Simulation summary

- huntite-type yttrium gallium borate, 300 K: r²SCAN lattice thermal conductivity κ_L of an individual 100 nm crystallite along the a axis 3.7 W m⁻¹ K⁻¹, intragrain lattice thermal conductivity along b for a grain size of 100 nm 3.7 W m⁻¹ K⁻¹, intragrain lattice thermal conductivity along c for a grain size of 100 nm 4.9 W m⁻¹ K⁻¹
- HfCrCuS4 [No. 74], 300 K: r²SCAN lattice thermal conductivity κ_L of an individual 100 nm crystallite along the a axis 3.7 W m⁻¹ K⁻¹, intragrain lattice thermal conductivity along b for a grain size of 100 nm 3.8 W m⁻¹ K⁻¹, intragrain lattice thermal conductivity along c for a grain size of 100 nm 2.2 W m⁻¹ K⁻¹
- Ca5VO6 [C2/m], at 300 K: r2SCAN+U lattice thermal conductivity κ_L of an individual 100 nm crystallite along the a axis 10 W m⁻¹ K⁻¹, intragrain lattice thermal conductivity along b for a grain size of 100 nm 9.0 W m⁻¹ K⁻¹, intragrain lattice thermal conductivity along c for a grain size of 100 nm 10 W m⁻¹ K⁻¹
- AlGa2N3 [No. 44], 300 K: r²SCAN lattice thermal conductivity κ_L of an individual 100 nm crystallite along the a axis 50 W m⁻¹ K⁻¹, intragrain lattice thermal conductivity along b for a grain size of 100 nm 27 W m⁻¹ K⁻¹, intragrain lattice thermal conductivity along c for a grain size of 100 nm 30 W m⁻¹ K⁻¹
- TiNiCa2O6 [No. 148], 300 K: r2SCAN+U lattice thermal conductivity κ_L of an individual 100 nm crystallite along the a axis 3.0 W m⁻¹ K⁻¹, intragrain lattice thermal conductivity along b for a grain size of 100 nm 3.0 W m⁻¹ K⁻¹, intragrain lattice thermal conductivity along c for a grain size of 100 nm 2.7 W m⁻¹ K⁻¹
- LiRb2AsO4 [No. 36], 300 K: r²SCAN lattice thermal conductivity κ_L of an individual 100 nm crystallite along the a axis 1.1 W m⁻¹ K⁻¹, intragrain lattice thermal conductivity along b for a grain size of 100 nm 0.65 W m⁻¹ K⁻¹, intragrain lattice thermal conductivity along c for a grain size of 100 nm 0.91 W m⁻¹ K⁻¹
- BiGeTe3 [No. 12], 300 K: r2SCAN+rVV10 lattice thermal conductivity κ_L of an individual 100 nm crystallite along the a axis 0.35 W m⁻¹ K⁻¹, intragrain lattice thermal conductivity along b for a grain size of 100 nm 1.0 W m⁻¹ K⁻¹, intragrain lattice thermal conductivity along c for a grain size of 100 nm 1.5 W m⁻¹ K⁻¹
- HfLa2O5 [No. 15], 300 K: r²SCAN lattice thermal conductivity κ_L of an individual 100 nm crystallite along the a axis 2.1 W m⁻¹ K⁻¹, intragrain lattice thermal conductivity along b for a grain size of 100 nm 2.2 W m⁻¹ K⁻¹, intragrain lattice thermal conductivity along c for a grain size of 100 nm 2.4 W m⁻¹ K⁻¹